Calculated properties

Calculations on W$_2$Mo$_2$Se$_7$Te (P3m1) (-4.5% isotropic strain within the (0001) plane) with PBE+D3(BJ) yield a lattice constant a of 3.156 Å, a lattice constant c of 26.27 Å, a density of 9.086 g/cm³, a mean distance to the nearest neighbour of 2.525 Å, a shortest distance from Mo to its first shell of neighbours of 2.497 Å and a longest distance from Mo to its first shell of neighbours of 2.689 Å.
With r2SCAN+D4, we obtain for Na$_2$NBr (P-6m2) (remark: doubtful: it includes the strain energy of another functional's geometry) a formation energy of -0.9 eV/atom.